{"formula": "nickel monosilicide", "sg": "Pnma, no. 62", "case": "As(Si), MnP-type, supercell with 96 lattice sites", "xc": "DFT (r2SCAN)", "largest principal component of the elastic dipole tensor P [eV]": 4.7}